Computed values

- Au3AgIn (11-20) [P3m1], 4.6 Å thick: DFT (LDA) (remark: doubtful) DOS near EF (about ±0.2 eV) 0.292 states/eV per atom
- ZrWC2 [P-6m2]: DFT-PBEsol DOS near EF (about ±0.2 eV) 0.176 states/eV per atom, mean Fermi velocity ⟨vF⟩ 5.037 10⁵ m/s, shear modulus (VRH average) 162.0 GPa, VRH-averaged elastic modulus E 413.6 GPa, elastic stiffness c11 555.5 GPa, elastic stiffness c12 192.7 GPa
- Ni3Al4 (001) [C2/m], 4.6 Å thick: DFT-PBE DOS near EF (about ±0.2 eV) 0.643 states/eV per atom
- TaW2 [Fmmm]: DFT-PBEsol DOS near EF (about ±0.2 eV) 0.441 states/eV per atom, mean Fermi velocity ⟨vF⟩ 7.967 10⁵ m/s
- CaZn2AsSb [P3m1]: DFT-r2SCAN DOS near EF (about ±0.2 eV) 0.012 states/eV per atom
- HfZr2CN2 [P-3m1], (10-10) surface, 11.2 Å film: DFT-PBE DOS near EF (about ±0.2 eV) 0.323 states/eV per atom
- NiCuAl2 (010) [Cm], 7.3 Å thick: DFT-PBE (remark: doubtful) DOS near EF (about ±0.2 eV) 0.414 states/eV per atom
- orthorhombic nickel monosilicide (001) [Pnma], 5.6 Å thick: DFT-PBE DOS near EF (about ±0.2 eV) 0.618 states/eV per atom